According to r2SCAN, an O atom (bonded to 3 In; 2.61 Å from the defect) at an O vacancy holding two H (charge +2; as one H on metal and a hydroxyl; the missing O was bonded to 2 In and 2 Ga; nearest metals Ga at 1.8 Å, Ga at 2.2 Å, In at 2.4 Å, In at 2.5 Å and Zn at 3.5 Å) in amorphous In-Ga-Zn-O (In:Ga:Zn = 4:2:3) (remark: not checked against measurements; a learned potential made the glass; without the cell's charged background, about 0.2 eV higher per unit of positive charge; with the core hole its sign may differ) has an initial-state O 1s core-level binding energy shift relative to the O average in the defect-free film of 0.00 eV and an initial-state O 1s core-level binding energy shift relative to the same atom in the defect-free structure of 0.08 eV.

At the ωB97M-V//ωB97X-D3(BJ) level, the reaction ScOF⁺(g) → ScO(g) + F⁺(g) (remark: not checked against measurements) shows a ΔE_diss(0 K) of 14.25 eV.

At the r²SCAN on r²SCAN+rVV10 geometries level, a C atom (bonded to 2 H and 2 C) of intact adsorbed Si(nPr)Cl3 on amorphous Al2O3 with 7.2 OH per nm² (coverage 0.90 per nm²) (remark: one small patch, and a learned potential made the glass; the surface is metastable, as it has a lower form; at best metastable, as a reacted form is lower; a bond of the surface opens) shows a ground-state Bader charge of C of 0.01 e, an atoms-in-molecules (AIM) charge on C with the core vacancy present and its charge counted of -1.07 e and a Bader electrons gained by the adsorbate upon core-hole creation (overestimates the charge transfer) of 0.07.

According to LDA, polar orthorhombic HfO2 (space group 29) with cation-site Mg at 6.25% and compensating O vacancies on 3.12% of the O sublattice (no applied stress, one SQS realization with cell contents Hf30Mg2O62) has a mean static relative permittivity at constant strain of 20.9, a static dielectric tensor component ε11 at fixed strain, with 1 along the long axis a of 18.5, a static relative permittivity εr along the b axis at constant strain of 22.1 and a low-frequency dielectric constant along [001], the polar axis, at constant strain of 22.2.

According to r²SCAN ΔSCF, a Zn atom (neighbours O at 1.95, 1.96 and 2.03 Å; H at 1.70 Å; nearest metal Zn at 2.68 Å; 1.7 Å from the defect) at interstitial H (charge -1; as H on metal; nearest metals Zn at 1.7 Å, In at 1.9 Å, Zn at 2.5 Å, In at 2.9 Å and Zn at 3.2 Å) in amorphous In-Ga-Zn oxide (In:Ga:Zn = 1:1:4) (remark: not checked against measurements; a learned potential made the glass; usually not the lowest form at this charge; without the cell's charged background, about 0.2 eV higher per unit of positive charge) has a Zn 2p binding energy relative to the average for zinc in the defect-free film of 0.48 eV.

According to r2SCAN, interfacial N in the Mo(110)/Si3N4(0001) coincidence interface (beta polymorph of Si3N4) (area per solute 1.05 nm², supercell with 15:2 surface cells, rotation angle 19.5°, in-plane strains in Si3N4 of 3.6% and 1.5%) (remark: this method missed its lab check; an idealized interface, with no sites tried inside the Si3N4; the fracture surfaces are metastable) has a solute-induced change in the work of separation per solute atom in the Rice-Wang model, solute on the Mo side after fracture (negative = embrittling) of -0.61 eV and a W_sep(segregated) − W_sep(clean), solute on the Mo free surface of -0.09 J/m^2.

According to B2GP-PLYP-D3(BJ)//ωB97X-D3(BJ), dissociative electron capture by gaseous CoH(CO)3 to form the CoH(CO)2⁻ anion and neutral CO (remark: not checked against measurements; the double hybrid and the other functionals disagree; spin-contaminated) has a thermochemical threshold at 0 K of 2.08 eV.

At the PBEsol level, antipolar orthorhombic (Pbca) HfO2 doped with 12.5 cat.% La, charge-compensated by oxygen vacancies on 3.12% of the O sites (no applied stress, one SQS realization with cell contents Hf28La4O62) (remark: not checked against measurements) shows a minimum pseudocubic lattice parameter of 5.056 Å, an intermediate edge length of the pseudocubic cell of 5.139 Å and a longest pseudocubic lattice constant of 5.270 Å.

According to ωB97M-V//ωB97X-D3(BJ), the gas-phase dissociative ionization e⁻ + HCOCl → CHCl⁺ + O + 2 e⁻ (remark: not checked against measurements) has a thermochemical threshold at 0 K of 16.87 eV.

At the PBE0-D3(BJ)//ωB97X-D3(BJ) level, the gas-phase dissociative electron attachment e⁻ + HfMe3 → HfMe2⁻ + CH3 (remark: not checked against measurements) shows a thermochemical threshold at 0 K of 2.74 eV.

At the r2SCAN level, GaN:Te (P63mc, [Te] = 2.7×10²¹ cm⁻³, 6.25% of N sites) (periodically repeated neutral dopants, lattice constants fixed at the undoped r2SCAN values, no SOC) (remark: not checked against measurements; its carriers are neither clearly free nor bound; the valence band edge is ill-defined) shows a mean energy of the Te p level in the valence band (above the valence band edge) of -0.19 eV, a bottom of the Te p level in the valence band (above the valence band edge) of -0.37 eV, a top of the Te p level in the valence band (above the valence band edge) of 0.00 eV, a filling of the Te p level in the valence band of 100 % and a share on Te of the Te p level in the valence band of 31 %.

According to ωB97X-D3(BJ), gaseous Si(OMe)(OEt) (name: ethoxo(methoxo)silicon) has a zero-point energy EZP of 3.114 eV.